orthorhombic bismuth titanium oxide Bi$_{2}$TiO$_{5}$ (Cmc2$_{1}$, orthorhombic) / r2SCAN / volume 16 Å³/atom
RbHgGeF7 (Cmcm) / r2SCAN / volume 17 Å³/atom
tetragonal lanthanum palladium silicide LaPdSi$_{3}$ (I4mm, tetragonal) / r2SCAN / volume 18 Å³/atom
monoclinic MgScO(BO$_{3}$) (P2$_{1}$/m, monoclinic) / r2SCAN / volume 10 Å³/atom